isolated neutral Cl–Cs atom pair, lowest electronic state found, relative to the separate atoms; scalar-relativistic Hartree-Fock (remark: not checked against measurements); pair potential V(r) at r = 2 Å 3.785 eV; pair potential V(r) at r = 2.2 Å 0.134 eV; pair potential V(r) at r = 2.4 Å -1.849 eV
isolated neutral K–Se atom pair, lowest electronic state found, classical scattering by the repulsive part of the potential, by centre-of-mass energy; scalar-relativistic Hartree-Fock (remark: not checked against measurements); cross section for momentum transfer at an energy of 100 eV 4.12 Å²; cross section for momentum transfer at an energy of 300 eV 2.39 Å²; cross section for momentum transfer at an energy of 1000 eV 1.14 Å²; cross section for momentum transfer at an energy of 3000 eV 0.556 Å²